{"compound": "LiCuGa2Se4", "space_group": "I-4", "method": "r²SCAN", "ΔH_f [eV per atom]": -0.81}